Compound	Space group	Theory	Result
CaWF6 (calcium tungsten fluoride)	Fm-3m	PET-MAD-S 1.6 (machine-learned potential)	bulk modulus 63 GPa
ScNiLiAl intermetallic	F-43m	HSE	elastic constant C44 56.53 GPa; Poisson's ratio (Hill average) 0.268; longitudinal speed of sound in a polycrystal 6.410 km/s; transverse speed of sound in a polycrystal 3.608 km/s; elastic Debye temperature 488.8 K
VPtSe4 (vanadium platinum selenide)	C2/m	rev-vdW-DF2	magnetic moment 0.20 μB per atom
FeCu2Co2Pt4 intermetallic	Cm	PET-OMat-S (machine-learned potential)	volume 13.5 Å³ per atom